Calculated properties

1. bixbyite In2O3 (Ia-3), Ru on In's site, on the 8a site with 6 O neighbours at a mean 2.18 Å: DD-RSH-CAM nearest-neighbour distance d_NN of Ru (neighbour: O), charge +3 1.95 Å, ruthenium displacement from the lattice site in the +3 charge state 0.01 Å, nearest-neighbour distance d_NN of Ru (neighbour: O), charge +2 1.96 Å, ruthenium displacement from the lattice site in the +2 charge state 0.00 Å, nearest-neighbour distance d_NN of Ru (neighbour: O), charge +1 2.02 Å, ruthenium displacement from the lattice site in the +1 charge state 0.00 Å
2. baddeleyite (ZrO2), Ru at an interstitial site (Ru(i)): DFT (r2SCAN) (remark: this charge state isn't settled) nearest-neighbour distance d_NN of Ru (neighbour: O), charge +5 1.90 Å
3. HfO2 (P42/nmc), interstitial Ru: DD-RSH-CAM (remark: this charge state isn't settled) nearest-neighbour distance d_NN of Ru (neighbour: O), charge +6 1.81 Å, nearest-neighbour distance d_NN of Ru (neighbour: O), charge +5 1.88 Å, nearest-neighbour distance d_NN of Ru (neighbour: O), charge +3 1.97 Å, nearest-neighbour distance d_NN of Ru (neighbour: O), charge +2 2.02 Å, nearest-neighbour distance d_NN of Ru (neighbour: O), charge 0 2.02 Å, nearest-neighbour distance d_NN of Ru (neighbour: O), charge -1 2.11 Å
4. hafnon (HfSiO4), Ru at an interstitial site (Ru(i)): DD-RSH-CAM nearest-neighbour distance d_NN of Ru (neighbour: O), charge -2 2.04 Å, nearest-neighbour distance d_NN of Ru (neighbour: O), charge -4 2.12 Å
5. LiNbO3-type LiTaO3, Ru on the Ta site (Ru(Ta)): DFT (r2SCAN) nearest-neighbour distance d_NN of Ru (neighbour: O), charge +3 1.80 Å, ruthenium displacement from the lattice site in the +3 charge state 0.08 Å, nearest-neighbour distance d_NN of Ru (neighbour: O), charge +2 1.80 Å, ruthenium displacement from the lattice site in the +2 charge state 0.05 Å, nearest-neighbour distance d_NN of Ru (neighbour: O), charge +1 1.85 Å, ruthenium displacement from the lattice site in the +1 charge state 0.04 Å
6. rhombohedral Pb2ZrTiO6 (lead zirconium titanium oxide) (R3m, no. 160), Ru on the Pb site (Ru(Pb)), at the 3a Wyckoff position with 9 O nearest neighbours, average distance 2.77 Å: DD-RSH-CAM (remark: this charge state isn't settled) nearest-neighbour distance d_NN of Ru (neighbour: O), charge +5 1.59 Å, ruthenium displacement from the lattice site in the +5 charge state 1.00 Å, nearest-neighbour distance d_NN of Ru (neighbour: O), charge +4 1.58 Å, ruthenium displacement from the lattice site in the +4 charge state 1.00 Å, nearest-neighbour distance d_NN of Ru (neighbour: O), charge +1 1.94 Å, ruthenium displacement from the lattice site in the +1 charge state 1.32 Å